First-principles data

Crystal, Symmetry, Theory, Remark, Result
(160) K2PPt8 surface, Amm2, r²SCAN, -, E_surf 1.15 J m⁻²
BiClS13Ti6, P3, HSE06+D3, -, computed bandgap energy 1.22 eV
AsBi2O8Sb, P-1, HSE, -, computed direct gap Eg^dir 4.19 eV; computed band gap in the presence of spin-orbit coupling 3.89 eV; mass density 8.44 g/cm³; energy relative to competing phases 89 meV/atom
Ba2O9Sr3, P1, r²SCAN, -, shear modulus of elasticity 37 GPa; E 95 GPa
BiCs2InS4, P2/c, "the study of doping limits (r2SCAN+rVV10, against HSE06's band edges)", -, p-type doping limit above the VBM 0.34 eV; EC − EF at the n-type doping limit 0.99 eV; larger of the doping-limit offsets EC − E_lim(n) and E_lim(p) − EV 0.99 eV
Pt9Rh3Y4, R-3m, r²SCAN, -, bulk modulus B 189 GPa
Au4Ca2K, I4/mmm, r²SCAN, with spin-orbit coupling, energy relative to competing phases 64 meV/atom
Sc2TiO5, Pnma, r²SCAN, -, V/N 11.1 Å³/atom